## 4H-silicon carbide, vacancy-nitrogen pair (V_C–N_C), 4H polytype, charge +1, on the C site with 4 Si at 1.89 Å and the C site with 4 Si at 1.88 to 1.90 Å, atom: N with 4 Si at 1.88 to 1.90 Å, part of the defect
PBEsol ΔSCF on r2SCAN geometries results
remark: such values missed their lab check
core-level N 1s binding-energy shift (relative to N on C's site at charge +1): -0.21 eV

## clean (0001) surface of cobalt, N atom (in C6H18N3Si; bonded to 2 C and Si) of reacted SiH(NMe2)3 (split into C6H18N3Si (on Co) and H (on Co)), θ = 1.19 nm⁻²
RPBE ΔSCF on r2SCAN+rVV10 geometries results
remark: not checked against measurements; other products may be lower; the hole is probably overscreened in this small cell
core-level N 1s binding-energy shift (relative to N bonded to 2 C and Si in gaseous SiH(NMe2)3, after adding the adsorbate-free surface's work function): -0.45 eV

## aluminum nitride, nitrogen-nitrogen pair (N_i–N_i), charge +2, atom: N with 2 N at 1.28 to 1.37 Å and 1 Al at 1.87 Å, part of the defect
PBEsol ΔSCF on r2SCAN geometries results
remark: such values missed their lab check
core-level N 1s binding-energy shift (relative to the perfect crystal): 5.46 eV

## 2H-tungsten disulfide (P6_3/mmc, #194), nitrogen-chlorine pair (N_S–Cl_S), 2H polytype, at the measured lattice, charge 0, atom: N with 3 W at 2.00 to 2.01 Å, part of the defect
HSE06 ΔSCF on r2SCAN geometries results
remark: such values missed their lab check
core-level N 1s binding-energy shift (relative to N on S's site at charge -1): 0.72 eV

## α-cristobalite SiO2(101) slab with single (Q3) silanols at a coverage of 4.9 nm⁻², N atom (in H4NSi; bonded to 2 H and Si; accepting an H bond from O) of the adsorbed product of the step O-SiH2(NEt2)* + NH3 → O-SiH2(NH2)* + HNEt2 (earlier: SiH2(NEt2)2 binds at O-H and loses NEt2 as HNEt2), θ = 0.61 nm⁻²
HSE06 ΔSCF on r2SCAN+rVV10 geometries results
remark: not checked against measurements; the product may have lower forms
core-level N 1s binding-energy shift (relative to N bonded to 3 H in gaseous NH3): -0.61 eV

## h-BN (P63/mmc), C on B's site, at the measured lattice, charge +1, atom: N with 1 C at 1.37 Å and 2 B at 1.49 Å, 1.4 Å from the defect
HSE06 ΔSCF on r2SCAN geometries results
remark: such values missed their lab check
core-level N 1s binding-energy shift (relative to the perfect crystal): 2.67 eV

## hydroxyl-covered anatase TiO2(001) with a terminal OH density of 4.7 × 10¹⁴ cm⁻², N atom (in C6H18N3Ti; bonded to 2 C and Ti; one of 3 alike) of the adsorbed product of the step O-H* + Ti(NMe2)4 → O-Ti(NMe2)3* + HNMe2, θ = 0.78 nm⁻²
HSE06 ΔSCF on r2SCAN+rVV10 geometries results
remark: not checked against measurements; the real surface's full reconstruction is left out; the product may have lower forms
core-level N 1s binding-energy shift (relative to N bonded to 2 C and Ti in gaseous Ti(NMe2)4): 0.22 eV

## pristine CoSi2(111) terminated by a complete Si–Co–Si triple layer, N atom (bonded to 2 C, and to Si of the surface) of intact adsorbed pyridine, θ = 0.91 nm⁻²
r2SCAN ΔSCF on r2SCAN+rVV10 geometries results
remark: not checked against measurements
core-level N 1s binding-energy shift (relative to N bonded to 2 C in gaseous pyridine, after adding the adsorbate-free surface's work function): 0.46 eV
initial-state part of the N 1s shift (relative to N bonded to 2 C in gaseous pyridine, after adding the adsorbate-free surface's work function): 3.75 eV
final-state (screening) part of the N 1s shift (relative to N bonded to 2 C in gaseous pyridine, after adding the adsorbate-free surface's work function): -3.29 eV